PtPdGe₂ (space group Pmn2₁, orthorhombic), at 2.5 GPa by SCAN → electronic density of states near the Fermi level (within about 0.2 eV) 0.247 states/eV per atom
KPdIn (space group F-43m), at 4.5 GPa by PBE+rVV10L → electronic density of states near the Fermi level (within about 0.2 eV) 0.504 states/eV per atom
Ag₂CuSn (space group P3m1, trigonal), at 20 GPa by DFT-r2SCAN → electronic density of states near the Fermi level (within about 0.2 eV) 0.280 states/eV per atom, average vF 9.827 10⁵ m/s
VMnNiSi (space group F-43m), at 16 GPa by DFT (LDA) → electronic density of states near the Fermi level (within about 0.2 eV) 1.360 states/eV per atom, average vF 1.990 10⁵ m/s, highest spin moment of any atom 0.000 μB
ordered CdS₀.₅Se₀.₅ (space group R3̄m, rhombohedral) by DFT (LDA) (remark: doubtful) → electronic density of states near the Fermi level (within about 0.2 eV) 0.166 states/eV per atom
WMoN2 (space group P-3m1) by DFT-PBE → electronic density of states near the Fermi level (within about 0.2 eV) 0.451 states/eV per atom, average vF 7.241 10⁵ m/s
RuCoNi (space group P2₁/m, monoclinic), +1% biaxial strain in the (100) plane by vdW-DF2 → electronic density of states near the Fermi level (within about 0.2 eV) 1.439 states/eV per atom, electron spin polarization in an energy window around EF -15.94 %, highest spin moment of any atom 1.161 μB
BeHgF₃ (space group Pm3̄m, cubic) by AM05+U → electronic density of states near the Fermi level (within about 0.2 eV) 0.342 states/eV per atom
MoReSe₄, two-dimensional structure, on the lattice of MoReS4 by DFT-r2SCAN → electronic density of states near the Fermi level (within about 0.2 eV) 0.364 states/eV per atom
Cd₂AuAg (space group Fm3̄m, cubic), on the lattice of Mg2AuAg by DFT (LDA) → electronic density of states near the Fermi level (within about 0.2 eV) 0.231 states/eV per atom, average vF 15.04 10⁵ m/s
RhMg (space group Pm3̄m, cubic), on the lattice of RhAl by DFT-PBEsol → electronic density of states near the Fermi level (within about 0.2 eV) 0.550 states/eV per atom
IrCoNiSi₆ (space group Imm2, orthorhombic) by DFT-r2SCAN → electronic density of states near the Fermi level (within about 0.2 eV) 0.226 states/eV per atom
LaIn3 (space group Pm-3m) by PBE+D3 → electronic density of states near the Fermi level (within about 0.2 eV) 0.510 states/eV per atom, shear modulus (VRH average) 30.33 GPa, VRH Young's modulus 76.50 GPa, single-crystal elastic constant C11 91.86 GPa, single-crystal elastic constant C12 34.16 GPa, single-crystal elastic constant C44 31.36 GPa
cubic BaFeO3 (space group Pm-3m) by DFT-r2SCAN → electronic density of states near the Fermi level (within about 0.2 eV) 0.139 states/eV per atom, electron spin polarization in an energy window around EF 51.52 %, highest spin moment of any atom 3.413 μB
Li₂CoMnO₄ (space group I4̄m2, tetragonal) by DFT-PBEsol → electronic density of states near the Fermi level (within about 0.2 eV) 0.260 states/eV per atom, electron spin polarization in an energy window around EF 4.18 %, highest spin moment of any atom 3.134 μB
LiAu2 (space group P-3m1), +2.4% biaxial strain in the (0001) plane by DFT-PBE → electronic density of states near the Fermi level (within about 0.2 eV) 0.253 states/eV per atom, average vF 11.74 10⁵ m/s